Simulation summary

When orthorhombic TiSi (Cmcm) is calculated with DFT-HSE06, the calculated VBM–CBM gap is 0.00 eV. When TiSi (Pnma) is measured, the band gap is 0 eV (metallic, no gap).
We ran DFT-HSE06 on orthorhombic Rb₂TaCl₃F (Immm) and found that its calculated VBM–CBM gap is 0.00 eV.
We ran DFT (LDA) on L12 MnZn3 (Pm-3m) (remark: not the ground state) and found that its calculated VBM–CBM gap is 0.00 eV.
We ran r2SCAN+SOC on tetragonal Y₃Au₂In (P4/mmm) (under biaxial strain of +1% in the (100) plane) and found that its calculated VBM–CBM gap is 0.00 eV.
When monoclinic Sr₂Sn₄Te₅S (C2/m) is calculated with DFT-r2SCAN, the calculated VBM–CBM gap is 0.69 eV.
When cubic NaMoTl₂F₆ (Fm3̄m) is calculated with optB86b-vdW, the calculated VBM–CBM gap is 0.80 eV.
When Pb3PO4F3 (P1) is calculated with DFT-PBEsol, the calculated VBM–CBM gap is 3.80 eV.
We ran vdW-DF-C09 on orthorhombic TiPdAg₂ (Pmmn) and found that its calculated VBM–CBM gap is 0.00 eV.